Calculated properties

With r²SCAN+rVV10, we obtain for non-crystalline 58.6TiO2·36.6ZrO2·4.7Al2O3 (remark: a learned potential made the glass) an electronic dielectric constant of 5.02 and a static dielectric constant of 23.7.

Calculations on non-crystalline 40.2SnO2·18.3In2O3·35.5ZnO·5.9HfO2 with r²SCAN with HSE06's shift (remark: a learned potential made the glass) yield a refractive index at 633 nm of 2.092.

With DFT-HSE06, we obtain for a Ni interstitial (Ni_i) in non-crystalline Hf16.67Si16.67O66.67 (⟨…⟩ over sites) (remark: this method failed its lab check; a learned potential made the glass; only 2 of 6 sites gave a value) an effective correlation energy U (charge +2) of 3.06 eV.

Calculations on non-crystalline 63.2SiO2·31.6CaO·5.3Al2O3 with r²SCAN+rVV10 (remark: a learned potential made the glass) yield a harmonic heat capacity (500 K) of 0.933 J/(g K) and a harmonic heat capacity (600 K) of 0.985 J/(g K).